Compound	System	Theory	Shortest bond length O-Ir [Å]	Longest bond length O-Ir [Å]	Bond length O-Hf (to the adsorbate) [Å]
Ir(111) surface with a 1/4 ML (2×2) oxygen overlayer in fcc hollow sites	surface O atom (bonded to 3 Ir, and to Hf of the adsorbate; 0.2 Å above the adsorbate-free surface's top heavy atom) beside intact adsorbed HfCp(NMe2)3, at a coverage of 0.98/nm²	r2SCAN+rVV10	2.13	2.17	2.25